free-standing (-111) slab of monoclinic (P21/c) Hf0.5Zr0.5O2 with 6 cation layers, Hf and Zr planes in alternation, bare slab, 2 Y substituted for Hf and 1 O vacancy per 44 Å² cell, dopants at mid-thickness; r²SCAN+rVV10 (remark: not checked against measurements); mean change on doping in the bond vectors of cation layer 1 (counted from the surface, mean of both faces) 0.09 Å; mean change on doping in the bond vectors of cation layer 2 (counted from the surface, mean of both faces) 0.13 Å; mean change on doping in the bond vectors of cation layer 3 (counted from the surface, mean of both faces) 0.27 Å
free-standing (0001) film of 6 cation layers cut from hexagonal (P-3m1) La2O3, 1 substitutional Al on La sites per 53 Å² cell, cation layer 2, no adsorbates, 2×2 in-plane supercell, hkl relative to a 3.9 Å × 3.9 Å × 6.1 Å cell; r²SCAN+rVV10 (remark: not checked against measurements); mean change on doping in the bond vectors of cation layer 1 (counted from the face near the dopants) 0.27 Å; mean change on doping in the bond vectors of cation layer 2 (counted from the face near the dopants) 0.49 Å; mean change on doping in the bond vectors of cation layer 3 (counted from the face near the dopants) 0.13 Å; mean change on doping in the bond vectors of cation layer 4 (counted from the face near the dopants) 0.03 Å; mean change on doping in the bond vectors of cation layer 5 (counted from the face near the dopants) 0.02 Å; mean change on doping in the bond vectors of cation layer 6 (counted from the face near the dopants) 0.03 Å
T-phase (P42/nmc) HfO2 (101) film with 6 layers of metal ions and vacuum on both sides, indexing cell: 3.6 × 3.6 × 5.2 Å, surfaces: bare, defects per 45 Å² cell: 2 Gd_Hf and 1 V_O, dopant position: outermost cation layer; r²SCAN+rVV10 (remark: not checked against measurements; the doped film is only metastable); mean change on doping in the bond vectors of cation layer 1 (counted from the face near the dopants) 0.41 Å; mean change on doping in the bond vectors of cation layer 2 (counted from the face near the dopants) 0.43 Å; mean change on doping in the bond vectors of cation layer 3 (counted from the face near the dopants) 0.11 Å; mean change on doping in the bond vectors of cation layer 4 (counted from the face near the dopants) 0.04 Å; mean change on doping in the bond vectors of cation layer 5 (counted from the face near the dopants) 0.01 Å; mean change on doping in the bond vectors of cation layer 6 (counted from the face near the dopants) 0.01 Å
anatase TiO2 (101) (bulk I41/amd, free-standing slab, 6 cation layers), 2×1 cell with bare faces: 1 La substituted for Ti, 1 H_i, 39 Å² cell, dopants in the central layers; r²SCAN+rVV10 (remark: not checked against measurements); mean change on doping in the bond vectors of cation layer 1 (counted from the surface, mean of both faces) 0.03 Å; mean change on doping in the bond vectors of cation layer 2 (counted from the surface, mean of both faces) 0.08 Å; mean change on doping in the bond vectors of cation layer 3 (counted from the surface, mean of both faces) 0.47 Å